Simulation summary

orthorhombic TiW (Cmmm, no. 65), +2% biaxial strain in the (001) plane; PBE; volume per atom 16.3 Å³ per atom
SnSe2, ultrathin sheet; SCAN; E_vac − E_CBM 5.24 eV